Calculated properties

HfZrMoGe2 (Cmmm) | SCAN (remark: doubtful: it includes the strain energy of another functional's geometry) | ΔHf -0.74 eV atom⁻¹
MgY2Te4(001) surface (C2/m, monoclinic), 13.1 Å thick layer | DFT-HSE06 | conduction band minimum below the vacuum level 4.33 eV
LaPt4Au8 (I4/mmm, tetragonal) | MACE-MPA-0 (machine-learned potential) | single-crystal elastic constant C44 31.00 GPa | νH 0.394
WAlO4 (Cmmm), (010) surface, 13.3 Å film | SCAN+rVV10 | calculated band gap 0.00 eV
Ba4Al4P4ON (Cmmm, orthorhombic) | r²SCAN-L | DOS near EF (about ±0.4 eV) 0.331 states/eV per atom | mixing energy relative to Ba2Al2P2O and Ba2Al2P2N in the I4/mmm structure -12.80 meV/atom
PtBrCl2 (C2/c, monoclinic) | PET-OMat-S+D3(BJ) (machine-learned potential) | volume per atom 24.2 A^3/atom
ScTiP (P4/nmm), (001) surface, 14.1 Å film | DFT-PBEsol | γ_surf 1.35 J/m2
chalcopyrite CdSnAs2 (I-42d, tetragonal), zirconium substituting for tin, 1-in-8 replacement | DFT-r2SCAN | a 6.144 Å | unit-cell parameter c 12.03 Å | mean distance between the dopant and its 4 nearest neighbours 2.607 Å | atomic volume change ΔΩ/Ω0 -0.100 %